Calculated properties

WC gives AgInGeSe4 (I-4) a computed energy band gap of 0.64 eV. Measurements on AgInGeSe4 (tetragonal) find a band gap of 1.58 eV. HSE06+D3(BJ) predicts that C14H12Ag2F6N4O4 (P-1) has a computed energy band gap of 4.30 eV. BLYP gives ZrTi2N3 (I4/mmm) (-2.25% uniaxial strain along [110], other dimensions held) a density of electronic states g(E) within roughly 0.2 eV on either side of the Fermi level of 0.409 states/eV per atom, an energy difference ΔE with respect to the unstrained lattice of 8.775 meV per atom and an applied uniaxial stress (σ > 0 for tension) of -12.25 GPa. rev-vdW-DF2 gives Bi5SbS4Te5 (P3m1) (+1% biaxial strain in the (0001) plane) an energy difference ΔE with respect to the unstrained lattice of 1.348 meV per atom and a mean in-plane normal stress in the tension-positive convention of 0.722 GPa. r2SCAN meta-GGA predicts that WIrCu4 (F-43m) has an E_form of 0.13 eV atom⁻¹. GGA-PBEsol gives Sr2SnGeO6 (C2/m) (remark: doubtful) a directionally averaged hole effective mass (harmonic mean) of 1.444 m_0. HSE06+D3(BJ) predicts that As2S2Se (R3m) has a computed minimum direct band gap of 1.028 eV and a directionally averaged hole effective mass (harmonic mean) of 0.492 m_0. GGA-PBEsol predicts that Zn3In2Se6 (R3) (+1.5% uniaxial strain along [11-20]) has an average volume per atom of 25.2 Å3/atom. vdW-DF3-opt2 predicts that PtAu4Mg4 (I4/mmm) has a density of electronic states g(E) within roughly 0.2 eV on either side of the Fermi level of 0.335 states/eV per atom. SevenNet-l3i5 (machine-learned potential) predicts that Cu4Fe3Ni (P-4m2) has an average volume per atom of 11.6 Å3/atom. mBJ gives SnGe4SiN8 (Pm) (remark: doubtful) a directionally averaged hole effective mass (harmonic mean) of 8.961 m_0. v2-sregTM predicts that famatinite-type Cu3AsSe4 (+1.5% biaxial strain in the (110) plane) has a density of electronic states g(E) within roughly 0.2 eV on either side of the Fermi level of 0.307 states/eV per atom. PET-OMat-S (machine-learned potential) predicts that Ta3Ru2CN4 (P3m1) has an average volume per atom of 10.9 Å3/atom. HSE06 hybrid DFT gives USi2 (Cmmm) a density of electronic states g(E) within roughly 0.2 eV on either side of the Fermi level of 0.475 states/eV per atom. BEEF-vdW gives V2MoSn (Ama2) (+1.5% biaxial strain in the (010) plane, other dimensions held) (remark: doubtful: the average over energy may be far from the value at the Fermi level itself, and can even change the other way) a density of electronic states g(E) within roughly 0.2 eV on either side of the Fermi level of 0.675 states/eV per atom. MS-B86bl gives NiFe (R-3m) a computed energy band gap of 0.00 eV. r2SCAN meta-GGA predicts that D019 WCo3 (P63/mmc) (+1.6% biaxial strain in the (10-10) plane) (remark: doubtful) has an energy difference ΔE with respect to the unstrained lattice of 8.470 meV per atom and a mean in-plane normal stress in the tension-positive convention of 7.758 GPa. GGA-PBEsol predicts that RuCo6Ag3 (P3m1) (+3.6% uniaxial strain along [1-100], other dimensions held) has a density of electronic states g(E) within roughly 0.2 eV on either side of the Fermi level of 0.829 states/eV per atom, a spin polarisation of the electronic states near the Fermi level of -37.88 %, a highest spin magnetic moment among all atomic sites of 1.790 μ_B, an energy difference ΔE with respect to the unstrained lattice of 15.39 meV per atom and an applied uniaxial stress (σ > 0 for tension) of 10.12 GPa. r2SCAN meta-GGA predicts that PbCd3S4 (Pm) (+2.25% biaxial strain in the (001) plane, other dimensions held) has a directionally averaged hole effective mass (harmonic mean) of 0.872 m_0, an energy difference ΔE with respect to the unstrained lattice of 8.598 meV per atom and a mean in-plane normal stress in the tension-positive convention of 2.388 GPa. DFT-LDA gives Hf6CrSn2 (P-62m) an E_form of -0.29 eV atom⁻¹. HSE06 hybrid DFT predicts that In4AlN3As2 (Cm) (on the lattice of In4AlN3P2) has a computed energy band gap of 0.00 eV. DFT-LDA predicts that B11 TiAg (P4/nmm) (+1.6% uniaxial strain along [110]) (remark: doubtful) has an average band velocity magnitude at EF of 3.509 10⁵ m/s. GGA-PBEsol gives NiZrGeAs (P4/nmm) (at 8 GPa) a unit-cell edge length a of 3.656 Å, a unit cell dimension c of 8.944 Å, a crystal density of 8.265 g/cm3, an average nearest-neighbor distance of 2.503 Å, a smallest first-neighbour distance of zirconium of 2.720 Å and a maximum distance from Zr to its first-shell neighbors of 2.961 Å. BEEF-vdW predicts that Au5Ag4Bi (P3m1) has a density of electronic states g(E) within roughly 0.2 eV on either side of the Fermi level of 0.318 states/eV per atom. LAK gives NiCo3Ag3Cu (P-4m2) a computed energy band gap of 0.00 eV. r2SCAN meta-GGA predicts that Cu3Au-type HfPt3 has a B0 of 251 GPa. GGA-PBEsol gives Fr3HI2 (P-3m1) an effective mass of electrons of 0.41 m_0. r2SCAN meta-GGA predicts that NiCu2Al4 (Cmmm) has a ΘD (elastic) of 561.2 K. GGA-PBEsol gives Ni5MgAs (P4/mmm) a reflectivity at 589 nm of 62.20 %, a RI at 589 nm of 2.366, an optical extinction coefficient at a wavelength of 589 nm of 3.702, a RI at 193 nm of 1.301 and an optical extinction coefficient at a wavelength of 193 nm of 1.879. EV93 predicts that C6H6Se4 (P21) (remark: doubtful) has a directionally averaged hole effective mass (harmonic mean) of 2.724 m_0. GGA-PBEsol predicts that CsK2TlCl4 (P2/m) has a B0 of 18 GPa. GGA-PBEsol predicts that 211 MAX phase Zr2AlC has a B0 of 132 GPa.